{"formula": "In4AsP3", "sg": "P-43m", "xc": "strained cells' stresses (r2SCAN+rVV10)", "longitudinal modulus used as AMSET input [GPa]": 111}
{"formula": "BeCd4Te5", "sg": "I-4, #82", "xc": "strained cells' stresses (r2SCAN+rVV10)", "longitudinal modulus used as AMSET input [GPa]": 69}
{"formula": "CuScOSe", "sg": "P4/nmm", "case": "temperature: 600, bands: hse06, carriers: holes, doping: 21", "xc": "strained cells' stresses (r2SCAN)", "longitudinal modulus used as AMSET input [GPa]": 150}
{"formula": "TlBiS4", "sg": "Pcca", "case": "temperature: 900, bands: hse06, carriers: electrons, doping: 19", "xc": "strained cells' stresses (r2SCAN+rVV10)", "longitudinal modulus used as AMSET input [GPa]": 63}
{"formula": "ZnCuYAs2", "sg": "P3m1, #156", "case": "temperature: 900, bands: hse06, carriers: electrons, doping: 19", "xc": "strained cells' stresses (r2SCAN)", "longitudinal modulus used as AMSET input [GPa]": 135}
{"formula": "BeCu2GeS4", "sg": "I-42m, #121", "xc": "strained cells' stresses (r2SCAN)", "longitudinal modulus used as AMSET input [GPa]": 147}
{"formula": "CuSbTeSe", "sg": "Pnma, #62", "case": "temperature: 600, bands: hse06, carriers: electrons, doping: 19", "xc": "strained cells' stresses (r2SCAN+rVV10)", "longitudinal modulus used as AMSET input [GPa]": 72}
{"formula": "CsBiUO6", "sg": "Imma", "case": "temperature: 900, bands: hse06, carriers: electrons, doping: 19", "xc": "strained cells' stresses (r2SCAN)", "longitudinal modulus used as AMSET input [GPa]": 144}
{"formula": "Cu3La3Sb4", "sg": "I-43d, #220", "case": "temperature: 300, bands: hse06, carriers: electrons, doping: 19", "xc": "strained cells' stresses (r2SCAN)", "longitudinal modulus used as AMSET input [GPa]": 145}
{"formula": "Sn3CsAs3", "sg": "Pnma, #62", "case": "temperature: 900, bands: hse06, carriers: electrons, doping: 19", "xc": "strained cells' stresses (r2SCAN)", "longitudinal modulus used as AMSET input [GPa]": 36}
{"formula": "SiC", "sg": "R-3m, #166", "case": "temperature: 900, bands: hse06, carriers: holes, doping: 19", "xc": "strained cells' stresses (r2SCAN)", "longitudinal modulus used as AMSET input [GPa]": 128}
{"formula": "Sn2CuIrHf2", "sg": "I-42d, #122", "case": "temperature: 600, bands: hse06, carriers: electrons, doping: 19", "xc": "strained cells' stresses (r2SCAN)", "longitudinal modulus used as AMSET input [GPa]": 235}
{"formula": "Li3Ti4Ir4CuSi4", "sg": "P-43m", "case": "temperature: 900, bands: hse06, carriers: holes, doping: 19", "xc": "strained cells' stresses (r2SCAN)", "longitudinal modulus used as AMSET input [GPa]": 299}
{"formula": "GaSe3", "sg": "P-1", "case": "temperature: 900, bands: hse06, carriers: holes, doping: 19", "xc": "strained cells' stresses (r2SCAN+rVV10)", "longitudinal modulus used as AMSET input [GPa]": 27}
{"formula": "MgCd3Se4", "sg": "P-43m", "xc": "strained cells' stresses (r2SCAN+rVV10)", "longitudinal modulus used as AMSET input [GPa]": 73}
{"formula": "BiNaTeSe", "sg": "R3m, #160", "case": "temperature: 900, bands: hse06, carriers: holes, doping: 19", "xc": "strained cells' stresses (r2SCAN)", "longitudinal modulus used as AMSET input [GPa]": 61}
{"formula": "Au3AgO6", "sg": "P1, #1", "case": "temperature: 900, bands: hse06, carriers: electrons, doping: 19", "xc": "strained cells' stresses (r2SCAN)", "longitudinal modulus used as AMSET input [GPa]": 156}
{"formula": "ZnSb2", "sg": "P21/c", "case": "temperature: 300, bands: hse06, carriers: holes, doping: 19", "xc": "strained cells' stresses (r2SCAN+rVV10)", "longitudinal modulus used as AMSET input [GPa]": 79}
{"formula": "In2GaAlSiTe4", "sg": "P1", "case": "temperature: 600, bands: hse06, carriers: holes, doping: 19", "xc": "strained cells' stresses (r2SCAN+rVV10)", "longitudinal modulus used as AMSET input [GPa]": 64}
{"formula": "In2Se3", "sg": "R3m", "case": "temperature: 600, bands: hse06, carriers: holes, doping: 19", "xc": "strained cells' stresses (r2SCAN)", "longitudinal modulus used as AMSET input [GPa]": 43}
{"formula": "sulvanite-type TaCu3Te4", "case": "temperature: 300, bands: hse06, carriers: holes, doping: 19", "xc": "strained cells' stresses (r2SCAN+rVV10)", "longitudinal modulus used as AMSET input [GPa]": 71}
{"formula": "PbIn3Ni4TiZr3Li3", "sg": "R3m, #160", "case": "temperature: 300, bands: hse06, carriers: electrons, doping: 19", "xc": "strained cells' stresses (r2SCAN)", "longitudinal modulus used as AMSET input [GPa]": 207}
{"formula": "TiRuTe", "sg": "F-43m", "case": "temperature: 300, bands: hse06, carriers: holes, doping: 19", "xc": "strained cells' stresses (r2SCAN)", "longitudinal modulus used as AMSET input [GPa]": 238}
{"formula": "AlInAuCuTe4", "sg": "I-4, #82", "case": "temperature: 600, bands: hse06, carriers: electrons, doping: 19", "xc": "strained cells' stresses (r2SCAN)", "longitudinal modulus used as AMSET input [GPa]": 79}